B3LYP-D3(BJ) gives HF in the presence of O=C(O)C(F)Cl at 5000 Pa and 250 °C (remark: the pressure is the additive's, beside 1,000 Pa of HF) a saddle-point energy with the helper on the nitride surface of -0.42 eV and a transition-state energy ETS for the additive-assisted reaction on oxide of 0.21 eV. B3LYP-D3(BJ) gives HF with O=C(O)C(Cl)Cl, 235 °C, 15000 Pa (remark: the pressure is the additive's, beside 1,000 Pa of HF) a saddle-point energy with the helper on the nitride surface of -0.43 eV and a transition-state energy ETS for the additive-assisted reaction on oxide of 0.23 eV. Our DFT code (PBE-D3) gives HF with trifluoroacetic acid, 250 °C, 15000 Pa (remark: the pressure is the additive's, beside 1,000 Pa of HF) a saddle-point energy with the helper on the nitride surface of -0.64 eV, a ratio of additive-assisted to total nitride etch rate of 0.95, a transition-state energy ETS for the additive-assisted reaction on oxide of 0.03 eV and a log₁₀(selectivity for nitride) of 4.26. B3LYP-D3(BJ) predicts that HF in the presence of O=C(O)C(Cl)(Cl)Cl at 500 Pa and 190 °C (remark: the pressure is the additive's, beside 1,000 Pa of HF) has a saddle-point energy with the helper on the nitride surface of -0.45 eV and a transition-state energy ETS for the additive-assisted reaction on oxide of 0.22 eV. PySCF (B3LYP, small basis) predicts that HF in the presence of O=C(O)CC(F)(F)F at 15000 Pa and 230 °C (remark: the pressure is the additive's, beside 1,000 Pa of HF) has a saddle-point energy with the helper on the nitride surface of -0.35 eV, a ratio of additive-assisted to total nitride etch rate of 0.62, a transition-state energy ETS for the additive-assisted reaction on oxide of 0.05 eV and a log₁₀(selectivity for nitride) of 2.35. B3LYP-D3(BJ) gives HF in the presence of O=C(O)C1(F)CC1 at 10000 Pa and 200 °C (remark: the pressure is the additive's, beside 1,000 Pa of HF) a saddle-point energy with the helper on the nitride surface of -0.39 eV.